Calculated properties

Q: What does DFT (PBEsol) give for LiSbO3 (space group R-3c)?
A: The shear modulus (Hill average) is 100.1 GPa, the Young's modulus (Hill average) is 246.6 GPa, the elastic constant C11 is 286.3 GPa, the elastic constant C12 is 79.93 GPa and the elastic constant C13 is 98.65 GPa.

Task: estimate the PET-OMAD-S (machine-learned potential) result for YZnPb (space group P6_3/mmc).
Answer: shear modulus (Hill average) 37.31 GPa, Young's modulus (Hill average) 92.75 GPa, elastic constant C11 119.2 GPa, elastic constant C12 43.84 GPa, elastic constant C13 41.05 GPa and elastic constant C33 70.30 GPa

Q: What does SG4 give for ordered In0.25Ga0.75P0.5Sb0.5 (space group Cmm2)?
A: The shear modulus (Hill average) is 32.54 GPa, the Young's modulus (Hill average) is 83.11 GPa, the Poisson's ratio (Hill average) is 0.277, the Vickers hardness (empirical estimate) is 4.913 GPa, the longitudinal speed of sound in a polycrystal is 4.518 km/s and the transverse speed of sound in a polycrystal is 2.509 km/s.

Q: What does SevenNet-l3i5 (machine-learned potential) give for TlHgNO3Cl2 (space group P63/mmc)?
A: The shear modulus (Hill average) is 2.56 GPa, the Young's modulus (Hill average) is 7.17 GPa, the elastic constant C11 is 21.82 GPa, the elastic constant C12 is 14.38 GPa, the elastic constant C13 is 12.54 GPa and the elastic constant C33 is 10.31 GPa.

Task: estimate the EAM (force field) result for Co2Pt5Ni5 (space group C2/m).
Answer: shear modulus (Hill average) 56.44 GPa, Young's modulus (Hill average) 155.3 GPa, Poisson's ratio (Hill average) 0.376, longitudinal speed of sound in a polycrystal 4.266 km/s, transverse speed of sound in a polycrystal 1.903 km/s and elastic Debye temperature 276.8 K

Q: What does r2SCAN meta-GGA give for MgTlO6I (space group P312)?
A: The shear modulus (Hill average) is 55.08 GPa, the Young's modulus (Hill average) is 145.1 GPa, the elastic constant C11 is 242.1 GPa, the elastic constant C12 is 105.4 GPa, the elastic constant C13 is 82.77 GPa and the elastic constant C33 is 180.8 GPa.

Q: What does HSE06 hybrid DFT give for Ca3HgO (space group Pm-3m) (in the unit cell of Ca3ZnO) (remark: doubtful)?
A: The shear modulus (Hill average) is 40.69 GPa, the Young's modulus (Hill average) is 97.34 GPa, the elastic constant C11 is 93.34 GPa, the elastic constant C12 is 33.39 GPa, the Poisson's ratio (Hill average) is 0.196 and the longitudinal speed of sound in a polycrystal is 4.671 km/s.

Task: estimate the PET-OMat-S (machine-learned potential) result for Sr2ZnGa (space group R3m).
Answer: shear modulus (Hill average) 10.16 GPa, Young's modulus (Hill average) 26.02 GPa, elastic constant C11 46.91 GPa, elastic constant C12 12.06 GPa, elastic constant C13 9.99 GPa and elastic constant C33 26.74 GPa

Q: What does PET-OMat-S (machine-learned potential) give for MoCoSi (space group Pnma)?
A: The shear modulus (Hill average) is 114.4 GPa, the Young's modulus (Hill average) is 294.6 GPa, the Poisson's ratio (Hill average) is 0.288, the longitudinal speed of sound in a polycrystal is 6.917 km/s, the transverse speed of sound in a polycrystal is 3.773 km/s and the elastic Debye temperature is 538.3 K.

Task: estimate the PET-OMat-S (machine-learned potential) result for Mg4PdRh (space group Cmmm).
Answer: shear modulus (Hill average) 34.82 GPa, Young's modulus (Hill average) 87.78 GPa, Poisson's ratio (Hill average) 0.260, longitudinal speed of sound in a polycrystal 4.737 km/s, transverse speed of sound in a polycrystal 2.696 km/s and elastic Debye temperature 342.3 K

Task: estimate the MACE-MPA-0 (machine-learned potential) result for Cu2HgGeSeTe3 (space group Cm).
Answer: shear modulus (Hill average) 16.47 GPa, Young's modulus (Hill average) 43.83 GPa, Poisson's ratio (Hill average) 0.331, longitudinal speed of sound in a polycrystal 3.216 km/s, transverse speed of sound in a polycrystal 1.618 km/s and elastic Debye temperature 176.9 K

Q: What does PET-OMat-S (machine-learned potential) give for NiBr2 (space group Pa-3) (remark: not the ground state)?
A: The shear modulus (Hill average) is 23.22 GPa, the Young's modulus (Hill average) is 60.70 GPa, the elastic constant C11 is 83.65 GPa, the elastic constant C12 is 36.78 GPa, the elastic constant C44 is 23.09 GPa and the Poisson's ratio (Hill average) is 0.307.